HSE03 run on CaYAuSn [F-43m], Zr substituting for Ca, 12.5% Zr finished: density of states within about 0.4 eV of the Fermi level = 0.386 states/eV per atom
HSE06 run on CsH2I(010) surface [#59], 11.1 Å film finished: ionization potential = 5.8 eV
r2SCAN run on cubic perovskite BaMoO3 [#221], substitutional Ag impurity at the Mo site (Ag_Mo), 1 in 8 (remark: doubtful) finished: substitution energy = 3.9 eV
rev-vdW-DF2 run on PtNi2Al3 [#47] finished: density of states within about 0.4 eV of the Fermi level = 0.416 states/eV per atom
MACE-MPA-0 (machine-learned potential) run on Pb3CdSn2Te6 [#6], neutral interstitial O atom (O_i), 24-atom cell, from the pure elements finished: formation energy = -0.9 eV
vdW-DF-cx run on HfZrTaS6 [#149], isolated sheet, 1 layer finished: work function = 5.4 eV
r2SCAN+D3(BJ) run on Cs2LiAgBr2Cl2 [#25] (remark: doubtful: the cell and its end members may not have kept one structure) finished: energy of mixing from Cs2LiAgBr4 and Cs2LiAgCl4 in the P4mm structure = 10.13 meV/atom
r2SCAN run on V5Mo2 [#12] finished: density of states within about 0.2 eV of the Fermi level = 1.147 states/eV per atom